DFT results

- polar orthorhombic hafnia (Pca21), nearest-neighbor Ti(Hf)–N(O) pair, charge 0, spin 1/2, on the O site with 3 Hf at a mean 2.10 Å, about C1 symmetry, nucleus: Hf with 6 O at 2.02 to 2.26 Å and 1 N at 2.26 Å, 2.26 Å from the atom with the most spin: HSE (remark: hardly checked against measurements for such a metal; this charge is never the stable one; the electron may be partly the host's own; the isotropic part lacks core polarization) ¹⁷⁷Hf principal hyperfine coupling constant (smallest in magnitude) -14.0 MHz, ¹⁷⁷Hf principal hyperfine coupling constant (middle by magnitude) -14.7 MHz, ¹⁷⁷Hf A-tensor eigenvalue of largest magnitude -15.8 MHz